We ran MS-B86bl on the point defect S(Te)^0 in a sheet of Bi2STeI2 (36-site supercell, all Δμ = 0 relative to the elemental phases) (remark: doubtful: it includes the strain energy of another functional's geometry) and found that its defect formation energy is -0.13 eV.
We ran rev-vdW-DF2 on the point defect v(S)^0 in CaAl2S2Se2 [Cccm, orthorhombic] (56-site supercell, all Δμ = 0 relative to the elemental phases) (remark: doubtful: it includes the strain energy of another functional's geometry) and found that its defect formation energy is 3.63 eV.
When the point defect v(Ni)^0 in filled β-Mn-type Mo3Ni2N (24-site supercell, all Δμ = 0 relative to the elemental phases) is calculated with HSE06 (remark: doubtful: it includes the strain energy of another functional's geometry), the defect formation energy is 2.43 eV.
When a neutral P vacancy (5-fold site) in La3Cu4P4 [Immm] (33-atom cell, from the pure elements) is calculated with PBEsol, the defect formation energy is 3.16 eV.